Pd5Si (P-62m) / PET-OMat-S (machine-learned potential) / formation energy -0.28 eV atom⁻¹
C<sub>2</sub>H<sub>7</sub>N<sub>3</sub>O<sub>2</sub> (P-1) / DD-r²SCANH / calculated band gap 7.27 eV
LaGeNO<sub>2</sub> (Pmma) / DFT (r2SCAN) / density ρ 7.451 g cm⁻³ / mean nearest-neighbour distance 2.054 Å / unit cell dimension a 5.486 Å / b 3.815 Å / cell length c 5.486 Å / avg. NN distance at the Ge site (6 neighbors) 1.935 Å
Mg<sub>4</sub>La<sub>2</sub>PtCd (Amm2) / DFT (PBEsol) / bulk modulus B 53 GPa
Hg3STe2 (Imm2) / DFT (PBEsol) / frequency of the lowest Γ-point optical mode (negative values denote imaginary frequencies) 19.88 cm⁻¹
ordered KCaAs<sub>0.25</sub>P<sub>0.75</sub> (I4mm) / hybrid DFT (HSE06) / unit cell dimension a 10.09 Å / b 10.09 Å / cell length c 15.09 Å / density ρ 2.094 g cm⁻³ / mean nearest-neighbour distance 3.010 Å
MgZn<sub>5</sub>S<sub>4</sub>Te<sub>2</sub> (R3) / hybrid DFT (HSE06) / calculated band gap 2.54 eV
Ga<sub>5</sub>SiTe<sub>4</sub> (I4/m) / PET-OMat-S (machine-learned potential) / bulk modulus B 24 GPa
ordered Au<sub>4</sub>AgIn<sub>0.5</sub>Ga<sub>0.5</sub> (P2/m) / SOGGA11 (remark: doubtful: it includes the strain energy of another functional's geometry) / ΔE relative to the C2/m configuration -1.216 meV per atom
Cu<sub>2</sub>ZnGeTe<sub>4</sub> (Ama2) / MACE-MPA-0 (machine-learned potential) / bulk modulus B 44 GPa
SiGeO4 (I-4), +3.6% shear strain between [100] and [001] / rigid-ion Morse (force field) (remark: doubtful) / strain energy 4.801 meV per atom / shear stress 2.263 GPa
Cs<sub>2</sub>KRhF<sub>6</sub> (Fm-3m) / hybrid DFT (HSE06) / calculated smallest direct gap 4.661 eV
TaW<sub>6</sub>Al (R-3m) / PET-OMat-S (machine-learned potential) / formation energy 0.02 eV atom⁻¹
CaAl<sub>2</sub>S<sub>4</sub> (calcium thioaluminate) (I422), [100] axis strained by +1.6%, remaining dimensions unchanged / DFT (LDA) (remark: doubtful) / direction-averaged hole mass m<sub>h</sub> (harmonic mean) 1.113 m0
PtPdHgIn (Pmmm) / DFT (r2SCAN) / volume 17.6 Å³ per atom
4H-tin(IV) sulfide, under uniaxial strain of +1% in the [11-20] direction / MACE-MPA-0+D3(BJ) (machine-learned potential) / volume 22.3 Å³ per atom